Simulation summary

Formula & Space group & Case & Functional & Remark & Result & expt. \\
\hline
OsIr2 & P4/mmm & - & r2SCAN+rVV10 & - & formation energy per atom 0.04 eV per atom & - \\
NiPtZn2 & P4/mmm & - & r2SCAN & - & total magnetic moment per atom 0.00 μB/atom & - \\
rhombohedral Be$_7$ScY & R$\bar{3}$m & - & r2SCAN & - & compression modulus 99 GPa & - \\
LaSiC$_6$ & P6/mmm, no. 191 & - & r2SCAN+D4 & - & volume per atom 12.2 Å^3/atom & - \\
PrMnNi$_4$ & Cmmm, no. 65 & - & r2SCAN & - & volume per atom 14.6 Å^3/atom & - \\
MnV$_2$O$_7$ & R-3, no. 148 & - & r2SCAN+U & - & shear elastic modulus 32 GPa; elastic modulus (E) 75 GPa & - \\
Mg27Ni8TcO36 & P4/mmm & - & r2SCAN+U & - & shear elastic modulus 125 GPa; elastic modulus (E) 304 GPa & - \\
Ca$_7$Y$_5$Os$_4$O$_{24}$ & P1, no. 1 & - & r2SCAN & - & theoretical density 6.06 g/cm³; energy relative to competing phases 33 meV per atom; cohesion energy 6.17 eV per atom; density of states at the Fermi level 0.12 per eV per atom & - \\
MgZrN$_2$ & I4$_1$/amd, no. 141 & - & r2SCAN & - & calculated E$_g$ 1.01 eV & - \\
CuGa$_3$O$_5$ & P2$_1$/m, no. 11 & - & r2SCAN+rVV10 & - & surface energy for the energetically favored orientation and termination 0.88 J/m² & - \\
Be1 Hg1 Te2 & I-42d & - & r2SCAN+rVV10 & - & formation energy per atom -0.27 eV per atom & - \\
Ga2Nb5N4 & P-6m2 & (0001) surface & r2SCAN & - & surface formation energy 1.57 J/m² & - \\
LiPN$_2$ & I-42d, no. 122 & - & r2SCAN+rVV10 & - & total magnetic moment per atom 0.00 μB/atom & - \\
In$_2$(CN$_2$)$_3$ & Pnnm, no. 58 & - & r2SCAN & - & theoretical density 3.85 g/cm³; cohesion energy 5.12 eV per atom & - \\
Na$_4$Al$_3$Ge$_3$HO$_{12}$ & P-43n, no. 218 & - & r2SCAN & - & shear elastic modulus 26 GPa; elastic modulus (E) 66 GPa & - \\
Cl1 F2 Sc1 & Pmmn & - & HSE06+D3 & - & formation energy per atom -3.54 eV per atom & - \\
MgSc$_2$O$_4$ & Fd-3m, no. 227 & - & PBEsol & - & shear elastic modulus 76 GPa; elastic modulus (E) 195 GPa & - \\
Pd$_2$PtAs$_6$ & P2$_1$/c, no. 14 & - & r2SCAN+rVV10 & - & formation energy per atom -0.44 eV per atom & - \\
Y$_3$Pd$_2$ & P4/mbm, no. 127 & (100) surface plane & r2SCAN & - & surface formation energy 1.11 J/m² & - \\
Rb$_2$AgVTe$_2$Se$_2$ & Fdd2, no. 43 & - & r2SCAN+rVV10 & - & calculated min. direct gap 0.97 eV & - \\
K$_2$Sr$_{14}$Ge$_3$Te$_9$ & P2, no. 3 & (121) surface plane & r2SCAN+rVV10 & may be polar & surface formation energy 0.63 J/m² & - \\
orthorhombic Gd$_2$Si$_2$O$_7$ & Pnma, no. 62 & - & r2SCAN & - & compression modulus 116 GPa & - \\
CaO & P6$_3$/mmc, no. 194 & - & r2SCAN & - & formation energy per atom -3.13 eV per atom & CaO (cubic, Fm-3m): formation enthalpy = -151.9 kcal/mol \\
Pd$_5$PtSb$_2$ & Pbam, no. 55 & - & PBEsol & - & theoretical density 12.63 g/cm³; energy relative to competing phases 61 meV per atom; density of states at the Fermi level 0.80 per eV per atom & - \\
ζ-V$_2$O$_5$ & - & - & r2SCAN+D4 & - & shear elastic modulus 33 GPa; elastic modulus (E) 82 GPa & - \\
LuIr3Sn2 & Imma & - & r2SCAN & - & total magnetic moment per atom 0.00 μB/atom & - \\
Ca2Cd2As2S & R-3m & - & r2SCAN+rVV10 & - & calculated E$_g$ 1.52 eV & - \\
Ta$_2$NbOs$_2$ & I4/mmm, no. 139 & - & r2SCAN & - & total magnetic moment per atom 0.00 μB/atom & - \\
MnSc$_{14}$HfO$_{24}$ & P-1, no. 2 & - & r2SCAN & the magnetic order is undecided & total magnetic moment per atom 0.12 μB/atom & - \\
Cu$_{17}$AuIn$_9$Ga$_9$O$_{36}$ & P3m1, no. 156 & - & r2SCANh & - & formation energy per atom -1.38 eV per atom & - \\
YTh5 & P-3m1 & - & r2SCAN & - & theoretical density 10.70 g/cm³; energy relative to competing phases 7 meV per atom; cohesion energy 5.63 eV per atom; density of states at the Fermi level 1.19 per eV per atom & - \\
Ba$_3$Ir$_2$O$_9$ & R-3c, no. 167 & - & r2SCAN & - & OH adsorption free energy 1.75 eV; overpotential for water oxidation to O₂ 1.21 V; ΔG_O* − ΔG_OH* 0.69 eV; absolute deviation of ΔG_O − ΔG_OH from 1.6 eV 0.91 eV & - \\